First-principles data

Formula & Case & Functional & Remark & Gibbs energy barrier at 25 °C (largest rise from the reactants or any minimum reached first) [kJ/mol] \\
\hline
aqueous Si-C bond breaking with water as the reactant (Si(OH)3-CH2SiH3 cluster for SiC or SiCO) & 6 further explicit waters, in pure water, a second alternative to the lowest path found, direct path with no adduct & ωB97M-V/SMD//B3LYP-D4 & this method missed its lab check & 197.0 \\